Calculated properties

At the r2SCAN+rVV10 shifted to the HSE06 gap level, LaTeCl (Pnma) shows a theoretical onset above band gap of 0.84 eV, an onset of direct absorption at 10 per μm of 2.80 eV, a direct absorption at 589 nm of 0.18 per μm and an efficiency of an ideal solar cell 0.5 μm thick by direct absorption of 10.9 %.

According to r2SCAN+rVV10, I1 S1 V1 (P21/m) has a states at Fermi level with spin-orbit coupling of 0.28 per eV per atom.